First-principles data

| Formula | System | Method | Remark | Result |
|---|---|---|---|---|
| glassy Si₀.₆₁Y₀.₃₉O₁.₁₆₁N₀.₄₂₉ | - | r2SCAN+rVV10 | a learned potential made the glass; this method failed its lab check; its conductivities tend to be low | Allen-Feldman thermal conductivity at 300 K 0.778 W/(m K); thermal diffusivity at 300 K 0.374 mm²/s |
| glassy 53Ta₂O₅·47Nb₂O₅ | - | r2SCAN | a learned potential made the glass | static dielectric constant 19.479 |
| glassy Si₀.₅₃B₀.₂₅Sr₀.₂₂O₀.₇₉₃N₀.₅₇₄ | - | r2SCAN | a learned potential made the glass | static dielectric constant 7.787 |
| amorphous Si44H35N21 at 2.354 g/cm³ | - | r2SCAN | a learned potential made the glass | static dielectric constant 10.212 |
| amorphous Y50Zr50 oxide | - | r2SCAN+rVV10 | a learned potential made the glass; this method failed its lab check; its conductivities tend to be low | Allen-Feldman thermal conductivity at 300 K 0.985 W/(m K); thermal diffusivity at 300 K 0.405 mm²/s |
| amorphous Sb40As20Te40 | - | r2SCAN+rVV10 | a learned potential made the glass; this method failed its lab check; its conductivities tend to be low | Allen-Feldman thermal conductivity (100 K) 0.152 W/(m K); Allen-Feldman thermal conductivity (150 K) 0.158 W/(m K); Allen-Feldman thermal conductivity (200 K) 0.161 W/(m K); Allen-Feldman thermal conductivity (250 K) 0.162 W/(m K); Allen-Feldman thermal conductivity (400 K) 0.163 W/(m K); Allen-Feldman thermal conductivity (500 K) 0.163 W/(m K) |
| glassy Si₆₇N₁₇H₁₆ (density 2.361 g/cm³) | - | r2SCAN+rVV10 | a learned potential made the glass | harmonic heat capacity (500 K) 0.949 J/(g K); harmonic heat capacity (600 K) 0.996 J/(g K) |
| glassy Al₀.₅Si₀.₂₄Zr₀.₂Y₀.₀₆O₁.₀₂₈N₀.₄₆₂ | - | r2SCAN | a learned potential made the glass | static dielectric constant 12.550 |
| glassy Ge₃₅Te₃₀S₃₅ | - | r2SCAN+rVV10 | a learned potential made the glass | electronic dielectric constant 9.24; static dielectric constant 15.5 |
| glassy As₈Te₆₀S₃₂ | - | r2SCAN+rVV10 | a learned potential made the glass; its conductivities tend to be high | Cahill-Pohl minimum thermal conductivity at 300 K 0.25 W/(m K); Cahill-Pohl minimum thermal conductivity at high temperature 0.26 W/(m K); longitudinal speed of sound 2.27 km/s; transverse speed of sound 1.21 km/s |
| glassy Si₄₂.₈₆N₅₇.₁₄ | hydrogen substitutional on nitrogen | HSE06 | this method failed its lab check in oxides; a learned potential made the glass; the carrier often lies away from the defect | standard deviation over sites of the transition level above valence band (0/-1) 0.35 eV |
| glassy Si₀.₅₅Y₀.₄₅O₁.₄₇₄N₀.₂₀₁ | - | r2SCAN | a learned potential made the glass | computed gap with tail states 4.130 eV |